Calculated properties

β-Si3N4(0001) with 6.0 NH2 and 6.0 NH per nm², reaction N-H* + N-SiH2Cl* → (N)2SiH2* + HCl (later ligand exchange; following N-H* + SiH2Cl2 → N-SiH2Cl* + HCl; the grafted Si is bonded to one NH of the surface), 1.50 nm² cell; rev-vdW-DF2//r²SCAN+rVV10 (remark: r2SCAN+rVV10 missed its lab check on barriers; may be largely strain; other bonds change too); reverse barrier (from the adsorbed products): 0.80 eV; overall barrier (largest rise from any state to a later one, desorption included): 1.82 eV
sphalerite-type Al0.67Sc0.33N with 2.08% Ca occupancy of the cation sites and 2.08% O occupancy of the anion sites, fully relaxed, single Al31Sc16CaN47O SQS; r²SCAN (remark: not checked against measurements); energy relative to the wurtzite phase: 113.1 meV per formula unit
a-InGaZnO (In:Ga:Zn = 3:1:2), 13 non-hydroxyl O atoms (those within 4 Å of the defect) at interstitial H (charge -1; as a hydroxyl; nearest metals Zn at 2.2 Å, In at 2.4 Å, In at 2.6 Å, In at 2.7 Å and Ga at 3.0 Å); r²SCAN (remark: not checked against measurements; a learned potential made the glass; metals trap two of the electrons, and in HSE06 such forms are almost never as stable as charge +1; without the cell's charged background, about 0.2 eV higher per unit of positive charge); mean initial-state O 1s binding-energy shift (relative to the same atoms without the defect): -0.14 eV
rocksalt yttrium monosulfide; r²SCAN (remark: not checked against measurements); electron-phonon coupling constant λ: 0.712; transport electron-phonon coupling constant λ_tr: 1.01; logarithmic average phonon energy ω_log: 14.6 meV